Computed values

RPBE run on a 6-atom Ru cluster on bare WC(0001), ending in W, unreacted with the surface (remark: the same calculation in r2SCAN+rVV10 missed its lab check) finished: energy of the heaped or upright form less the flat-lying form = 2.85 eV
r2SCAN+rVV10 run on ZrCl4 adsorbed on hydroxylated anatase TiO2(001) with 4.7 × 10¹⁴ terminal OH per cm², coverage 0.78 per nm², intact (remark: the real surface's reconstruction is left out) finished: Bader charge on the adsorbate (net, positive for electron loss) = 0.00 e, shift in the local vacuum level above the surface upon adsorption = 0.45 eV
PBE0-D4//rev-vdW-DF2 run on the sublimation In2(C2H6NO)2(Me)4(s) → In2(C2H6NO)2(Me)4(g) (C2H6NO has SMILES CN(C)[O-]), molecular crystal, space group P21/c, 2 formula units per primitive cell, hypothetical packing copied from the Ga analogue (remark: the same calculation in rev-vdW-DF2 missed its lab check on differences between like compounds; the real compound may be bridged, and far less volatile) finished: E_sub (no ZPE or thermal corrections) = 100.9 kJ mol⁻¹, ΔH_subl at T = 298 K = 96.0 kJ mol⁻¹, D4 dispersion contribution to the static sublimation energy = 102.0 kJ mol⁻¹
r2SCAN with spin–orbit coupling run on BiPtTe (space group P2_13, no. 198), r2SCAN structure (remark: without dispersion, so weakly bound layers or chains may lie too far apart) finished: ballistic conductance per unit area across the (001) plane = 0.388 ×10¹⁵ S/m², ballistic conductance per unit area across the (110) plane = 0.362 ×10¹⁵ S/m², ballistic conductance per unit area across the (111) plane = 0.366 ×10¹⁵ S/m²
r2SCAN+rVV10 run on wurtzite Al0.67Sc0.33N with La on 8.33% of the cation sites, (0001) film at -3% biaxial strain, one quasi-random Al28Sc16La4N48 cell finished: V per cation = 23.76 Å3, c/a axial ratio = 1.629, mean wurtzite internal parameter u = 0.3824, σ_∥ (mean in-plane stress, tensile positive) = -8.5 GPa
PBEsol run on rutile cell of 8 TiO2 formula units with substitution of 1 Al for Ti and 1 F for O, lowest arrangement found, (110) film at -2% biaxial strain, space group Cm, the ideal rutile cell's axes a ≤ b, single domain at 0 K and fixed strain (remark: the same calculation in r2SCAN+rVV10 missed its lab check; the field probably drives it into or near another form; the cell is polar, so this may be a frozen ferroelectric's response; undoped rutile TiO2 comes out much too soft) finished: ΔD/(ε_0 ΔE) normal to the film between E = ±1 MV/cm = 93.9, field-induced polarization perpendicular to the film at 1 MV/cm, for the stiffer field polarity = 5.42 μC cm⁻², dielectric energy storage density under 1 MV/cm perpendicular to the film for the stiffer field sign = 2.51 J/cm³
PBEsol + Boltzmann transport with a constant mean free path run on BaIr2Si2 (space group P21/c), r2SCAN structure, axes b < c < a (remark: the same calculation in r2SCAN missed its lab check; so anisotropic that a polycrystal's value can lie far from the mean) finished: ordinary Hall effect (OHE) coefficient averaged over orientations at 295 K (weak field, negative for electrons) = 2.92 ×10⁻¹⁰ m³/C
HSE06 on r2SCAN geometries run on amorphous phase of In-Ga-Zn-O with 1:2:1 cation stoichiometry, O atom (bonded to 1 In and 2 Ga; to 2 In and 2 Ga without the defect; 2.34 Å from the defect) at interstitial H (charge -1; as a hydroxyl; nearest metals Ga at 2.3 Å, Zn at 2.3 Å, In at 2.6 Å, Ga at 2.8 Å and Ga at 3.0 Å) (remark: such values missed their lab check; a learned potential made the glass; it may ionize in a larger cell; metals trap two of the electrons, and in HSE06 such forms are almost never as stable as charge +1) finished: electric quadrupole coupling constant C_Q of the O-17 nucleus = 5.25 MHz
r2SCAN+rVV10 run on a-Si3N4 with 4.3 NH2/nm² and 4.3 NH/nm², dimethylbis(methylcyclopentadienyl)hafnium adsorbed on a full inhibitor layer of acetylacetone (enol) (bound by Hacac + NH2* → C5H7O2* + NH3; 3.4 per nm²), less one molecule per cell,, 1.16 nm² cell (remark: one patch of a glass that a learned potential made; the slab has a lower form) finished: d(H_mol···O_inh), shortest = 2.41 Å, precursor Hf height above the top non-hydrogen atom of the undisturbed layer = 1.8 Å, sum of the Bader net atomic charges over the adsorbed molecule = 0.02 e
ωB97M-V//ωB97X-D3(BJ) run on gas-phase dissociation ZnCl(NEt2)⁺ → ZnCl⁺ + NEt2 (remark: not checked against measurements) finished: dissociation energy D_0 = 4.15 eV
HSE06 run on zinc-blende Si0.5Ge0.5, N dopant on a Si site (N_Si), an ordered alloy, charge 0, spin 1/2, about Td symmetry finished: summed spin population Σρ(Ge) = 0.59 electrons, summed spin population Σρ(N) = 0.08 electrons, summed spin population Σρ(Si) = 0.33 electrons
CCSD(T)//ωB97X-D3(BJ) run on the gas-phase dissociation Sn(NEtMe) → Sn + NEtMe (remark: not checked against measurements; an atom's spin-orbit lowering may be too small) finished: bond dissociation energy at 0 K = 2.56 eV
LAK on r2SCAN geometries run on As-doped 4H-SiC (P6₃mc, 1.0×10²¹ cm⁻³, 2.08% of C sites substituted), periodic array of neutral dopants, site beside 4 Si (hexagonal), at the undoped r2SCAN lattice, site symmetry 3m, no spin-orbit coupling (remark: the same calculation in HSE06 missed its lab check; another form is close in energy, and other methods may prefer it) finished: calculated band gap change of the undoped host at the same electron concentration in a jellium background = -0.025 eV, optical mass of the pristine host at the same free-electron density with compensating jellium = 0.441 mₑ, unscreened plasma frequency of the undoped host with the same number of electrons in a jellium background = 1.77 eV
r2SCAN-D4//ωB97X-D3(BJ) run on fragmentation of an isolated CuCl(OH) molecule into CuCl⁻ and OH upon electron attachment (remark: not checked against measurements; the double hybrid and the other functionals disagree) finished: E_th (thermochemical, 0 K) = 1.48 eV
RPBE//rev-vdW-DF2 run on CH3 on chlorine-covered, Al-terminated θ-CuAl2(001) (Cl coverage 9.6 nm⁻²), 1.46 nm² cell (remark: the same calculation in rev-vdW-DF2 missed its lab check on clean surfaces; the surface itself rearranges; an adsorbed state may be short-lived; the layer has a lower arrangement that the search missed; may include a further rebuilding of the surface) finished: energy of adsorption (negative = exothermic) = -1.35 eV, adsorption energy difference from the bare surface (positive if weaker) = 0.60 eV
ωB97M-V//ωB97X-D3(BJ) run on gas-phase dissociative electron attachment e⁻ + MoCp(CO)3 → MoCp(CO)2⁻ + CO (remark: not checked against measurements) finished: E_th (thermochemical, 0 K) = 0.48 eV
r2SCAN+rVV10 run on Si-doped polar orthorhombic Hf0.5Zr0.5O2 (Pca2₁) with Si on 6.25% of cation sites, (111) film at -1% biaxial strain, one quasi-random Hf15Zr15Si2O64 cell, lowest unconstrained path found for polarization reversal in 32 formula units (remark: not checked against measurements; the path passes a structure below both polar states) finished: ferroelectric switching energy barrier = 5.6 meV per formula unit
ωB97X-D3(BJ) run on gaseous SiCl3(OtBu)⁺, doublet, cation of: (tert-butoxy)trichlorosilane finished: q_Hirshfeld(Si) = 0.43 e, algebraically smallest Hirshfeld charge of an individual chlorine atom = -0.03 e, max. Hirshfeld charge on one Cl atom = -0.01 e, q_Hirshfeld(OtBu) = 0.63 e, integrated spin density on the Si atom (Hirshfeld partitioning) = 0.01, minimum stockholder (Hirshfeld) spin population at an individual Cl atom = 0.00
harmonic transition-state theory on optB88-vdW//rev-vdW-DF2 run on the reaction NH2* + O* → NH* + OH* on Si-terminated tetragonal MoSi2(112) (remark: the same calculation in rev-vdW-DF2 missed its lab check on barriers; a much lower path may exist) finished: log₁₀(k_1/s⁻¹), forward step, per site with θ = 1 for each adsorbed reactant, T = 200 °C = 0.8, log₁₀(k_1/s⁻¹), forward step, per site with θ = 1 for each adsorbed reactant, T = 300 °C = 2.7, log₁₀(k_1/s⁻¹), forward step, per site with θ = 1 for each adsorbed reactant, T = 400 °C = 4.1, log10(k_rev/s⁻¹) at 300 °C, per site at unit coverages = 3.2
r2SCAN+rVV10 run on monoclinic (P21/c) ZrO2 with Ge on 6.25% of the cation sites, clamped to the polar phase's (111) plane at 0% biaxial strain, in its own lowest orientation, one quasi-random Zr30Ge2O64 cell (remark: the monoclinic phase is strongly distorted) finished: average Bader charge per Ge atom = 2.51 e, average Bader charge per Zr atom = 2.69 e, average Bader charge per O atom = -1.34 e
HSE06 on r2SCAN geometries run on a-In-Zn-O (cation ratio In:Zn = 1:3), Zn atom (bonded to 5 O; 3.88 Å from the defect) at an O vacancy holding one H (charge +1; as H on metal; the missing O was bonded to 1 In and 3 Zn; nearest metals In at 1.9 Å, Zn at 2.0 Å, Zn at 2.0 Å, Zn at 2.3 Å and Zn at 3.4 Å) (remark: such values missed their lab check; a learned potential made the glass; includes a lasting rearrangement of the glass) finished: ⁶⁷Zn quadrupolar coupling constant C_Q = -23.0 MHz
PBE0-D3(BJ)//ωB97X-D3(BJ) run on fragmentation of an isolated W(C2H4)(CO)5 molecule into W(CO)5⁻ and C2H4 upon electron attachment (remark: not checked against measurements) finished: E_th (thermochemical, 0 K) = -0.79 eV
rev-vdW-DF2 run on Ti(CH2)(CH3)Cp2 adsorbed on Al-terminated Al3Ti(110) finished: Bader charge on the adsorbate (net) = -1.07 e, ΔΦ_ads at an area of 1.87 nm² per adsorbate = -0.64 eV, top harmonic vibrational frequency of the adsorbed species = 3164 cm⁻¹
r2SCAN run on an extra Bi atom in amorphous SiO2, charge +2, Fermi level at mid-gap, mean over cells' lowest sites (remark: not checked against measurements; a learned potential made the glass) finished: solution energy referenced to bulk Bi = 4.21 eV, formation energy with μ_Bi set to the energy of an isolated Bi atom = 1.93 eV
r2SCAN+rVV10 run on HfCl4/H(1 ML, fcc)/Co(0001), coverage 1.19 per nm², intact finished: Bader charge on the adsorbate (net, positive for electron loss) = -0.02 e, ΔΦ_ads = 0.01 eV, absolute Hirshfeld spin moment of the adsorbate = 0.00 μB
harmonic transition-state theory on optB88-vdW//rev-vdW-DF2 run on reaction C6H6* → cyclo[CCHCHCHCHCH]* + H* on Si-terminated C54-TiSi2(111) precovered with 18.4 Si per nm², 1.36 nm² cell (remark: the same calculation in rev-vdW-DF2 missed its lab check on clean surfaces' barriers; the surface itself rearranges; the layer rearranges into a lower form than its reference; the layer is metastable; only an estimate, as no saddle converged) finished: log10 of the probability of reaction per surface impingement from the gas at 300 °C = -0.8
r2SCAN run on amorphous phase of In-Ga-Zn-O with 2:2:1 cation stoichiometry, Ga atom (bonded to 4 O; 3.04 Å from the defect) at interstitial H (charge -1; as H on metal; nearest metals Ga at 1.8 Å, In at 2.0 Å, In at 2.7 Å, In at 3.0 Å and Ga at 3.0 Å) (remark: such values missed their lab check; a learned potential made the glass; usually not the lowest form at this charge; the sign means little, as η is near 1) finished: ⁷¹Ga NMR quadrupolar coupling parameter C_Q = -13.9 MHz, electric field gradient asymmetry parameter = 0.98
rev-vdW-DF2//r2SCAN+rVV10 run on α-cristobalite SiO2(101) at a hydroxyl coverage of 4.9 nm⁻² (one OH per silanol Si), reaction O-H* + SiH2(NHtBu)2 → O-SiH(NHtBu)2* + H2 (first ligand exchange), 1.63 nm² cell (remark: not checked against measurements) finished: energy change on reactant adsorption (adsorbed minus separated) = -1.16 eV, E_rxn (non-interacting reactants to non-interacting products) = -1.99 eV, energy of the adsorbed products relative to the separated reactants, prior to desorption = -2.04 eV, desorption energy of the gas-phase product = 0.05 eV
r2SCAN run on InAs finished: lattice constant a = 6.131 Å; vs measured: a = 6.058 Å (zincblende, 300 K)
CCSD(T)//ωB97X-D3(BJ) run on gaseous SiClBr2I, name: dibromochloroiodosilane (remark: not checked against measurements) finished: electron affinity (vertical) = 0.10 eV, adiabatic electron affinity (AEA) = 1.33 eV, anion vertical electron detachment energy (VEDE) = 2.68 eV
scalar-relativistic PBE0 run on an isolated pair of neutral Be and Rb atoms, lowest electronic state found, relative to the separate atoms (remark: not checked against measurements) finished: energy relative to the separated atoms at R = 0.35 Å = 933.2 eV, energy relative to the separated atoms at R = 0.4 Å = 675.1 eV, energy relative to the separated atoms at R = 0.45 Å = 494.8 eV, energy relative to the separated atoms at R = 0.5 Å = 369.6 eV, energy relative to the separated atoms at R = 0.6 Å = 219.6 eV, energy relative to the separated atoms at R = 0.7 Å = 140.8 eV
a collision-limit estimate on ωB97M-V//PBE0-D3(BJ) run on gas-phase reaction PMe2Et → PMe2 + Et (remark: not checked against measurements) finished: upper-bound log10 k(p→∞) at 200 °C, with k in s⁻¹ = -13.4, upper-bound log10 k(p→∞) at 300 °C, with k in s⁻¹ = -7.7, upper-bound log10 k(p→∞) at 400 °C, with k in s⁻¹ = -3.6